Computed values

S–Fe pair (neutral atoms, isolated), lowest-lying state found, central collision (b = 0), energy in the centre-of-mass frame by scalar-relativistic CCSD(T) (remark: not checked against measurements) -> apsis of the collision at 1 eV 1.565 angstrom, apsis of the collision at 3 eV 1.503 angstrom, apsis of the collision at 10 eV 1.347 angstrom, apsis of the collision at 30 eV 1.138 angstrom, apsis of the collision at 100 eV 0.886 angstrom, apsis of the collision at 300 eV 0.687 angstrom
Sc–In pair (neutral atoms, isolated), lowest-lying state found, central collision (b = 0), energy in the centre-of-mass frame by scalar-relativistic ωB97M-V (remark: not checked against measurements) -> apsis of the collision at 1000 eV 0.603 angstrom, apsis of the collision at 3000 eV 0.4131 angstrom
an isolated pair of neutral P and V atoms, lowest electronic state found, head-on collision, by centre-of-mass energy by scalar-relativistic MP2 (remark: not checked against measurements; less sure, as one determinant describes the pair poorly) -> apsis of the collision at 30 eV 1.163 angstrom
an isolated pair of neutral Ti and Rb atoms, lowest electronic state found, head-on collision, by centre-of-mass energy by scalar-relativistic PBE0 (remark: not checked against measurements) -> apsis of the collision at 1000 eV 0.560 angstrom, apsis of the collision at 3000 eV 0.3866 angstrom
an isolated pair of neutral N and Si atoms, lowest electronic state found, head-on collision, by centre-of-mass energy by scalar-relativistic r2SCAN (remark: not checked against measurements) -> apsis of the collision at 1000 eV 0.305 angstrom
Rb–Cd pair (neutral atoms, isolated), lowest-lying state found, central collision (b = 0), energy in the centre-of-mass frame by scalar-relativistic PBE0 (remark: not checked against measurements) -> apsis of the collision at 1000 eV 0.677 angstrom, apsis of the collision at 3000 eV 0.4769 angstrom
Y–Bi pair (neutral atoms, isolated), lowest-lying state found, central collision (b = 0), energy in the centre-of-mass frame by scalar-relativistic LDA (remark: not checked against measurements; lacks spin-orbit coupling, which matters here) -> apsis of the collision at 1 eV 2.091 angstrom, apsis of the collision at 3 eV 2.009 angstrom, apsis of the collision at 10 eV 1.827 angstrom, apsis of the collision at 30 eV 1.579 angstrom, apsis of the collision at 100 eV 1.269 angstrom
Cl–Ti pair (neutral atoms, isolated), lowest-lying state found, central collision (b = 0), energy in the centre-of-mass frame by scalar-relativistic ωB97M-V (remark: not checked against measurements) -> apsis of the collision at 1000 eV 0.466 angstrom, apsis of the collision at 3000 eV 0.3046 angstrom
an isolated pair of neutral K and Ag atoms, lowest electronic state found, head-on collision, by centre-of-mass energy by scalar-relativistic MP2 (remark: not checked against measurements) -> apsis of the collision at 1 eV 2.029 angstrom, apsis of the collision at 3 eV 1.864 angstrom, apsis of the collision at 10 eV 1.604 angstrom, apsis of the collision at 30 eV 1.343 angstrom, apsis of the collision at 100 eV 1.051 angstrom, apsis of the collision at 300 eV 0.813 angstrom
Mg–As pair (neutral atoms, isolated), lowest-lying state found, central collision (b = 0), energy in the centre-of-mass frame by scalar-relativistic ωB97M-V (remark: not checked against measurements) -> apsis of the collision at 1 eV 1.987 angstrom, apsis of the collision at 3 eV 1.803 angstrom, apsis of the collision at 10 eV 1.526 angstrom, apsis of the collision at 30 eV 1.207 angstrom, apsis of the collision at 100 eV 0.904 angstrom, apsis of the collision at 300 eV 0.685 angstrom
In–La pair (neutral atoms, isolated), lowest-lying state found, central collision (b = 0), energy in the centre-of-mass frame by scalar-relativistic LDA (remark: not checked against measurements) -> apsis of the collision at 1 eV 2.194 angstrom, apsis of the collision at 3 eV 2.068 angstrom, apsis of the collision at 10 eV 1.843 angstrom, apsis of the collision at 30 eV 1.578 angstrom, apsis of the collision at 100 eV 1.256 angstrom, apsis of the collision at 300 eV 0.993 angstrom
Ti–Tl pair (neutral atoms, isolated), lowest-lying state found, central collision (b = 0), energy in the centre-of-mass frame by scalar-relativistic Hartree-Fock (remark: not checked against measurements) -> apsis of the collision at 300 eV 0.889 angstrom, apsis of the collision at 1000 eV 0.650 angstrom, apsis of the collision at 3000 eV 0.462 angstrom